Calculated properties

- CdZn3S3Te (space group Cm, #8): HSE06 calculated band gap 1.2 eV
- cesium lead thallium chloride CsPbTlCl6 (space group P312, #149), ε_biax = +1% in the (11-20) plane: HSE06 calculated band gap 3.0 eV
- Sc5SbBi4 (space group Immm, #71): r²SCAN calculated band gap 0.0 eV
- barium zinc oxide Ba2ZnO3 (space group Immm, #71), lattice parameters set to Sr2ZnO3 values: r2SCAN+D3(BJ) calculated band gap 0.7 eV
- Rb2LiAlF6 (space group P-3m1), -2% biaxial strain in the (11-20) plane: DD-PBE0+SOC calculated band gap 13.2 eV
- AlBr2I (space group P63/mmc, #194): HSE06 calculated band gap 0.0 eV
- InAl2NAs2 (space group Immm): HSE06 calculated band gap 0.0 eV
- Cs2AgBr (space group P4/mmm): HSE06 calculated band gap 0.9 eV
- TaPt2SSe5 (space group P3m1, #156), pressurized to 3 GPa: HSE06+D3(BJ) calculated band gap 0.0 eV
- niobium gold gallium carbide Nb4AuGaC2 (space group P-6m2, #187): HSE06 calculated band gap 0.0 eV
- indium gallium aluminum phosphide In2GaAlP4 (space group Pmm2, #25), lattice parameters set to In2GaAlAs4 values: PBEsol+D3(BJ) calculated band gap 0.5 eV [experiment: unstrained Al0.25Ga0.25In0.5P (alloy, F-43m): band gap 2.25 eV (disordered alloy, at direct-indirect crossover composition)]
- BeCd4S2Se3 (space group Imm2, #44): HSE06 calculated band gap 1.9 eV